DFT results

With r2SCAN+rVV10, we obtain for C14H13NOS [P21] an effective hole mass parallel to b of 4.1 m0 and a hole effective mass at 2° from the c axis of 18 m0.

With r2SCAN+rVV10, we obtain for Zn3In2S6 [P3m1] an average atomic basin volume of zinc from Bader analysis of 13.2 Å^3, an average atomic basin volume of indium from Bader analysis of 16.7 Å^3 and an average atomic basin volume of sulfur from Bader analysis of 26.8 Å^3.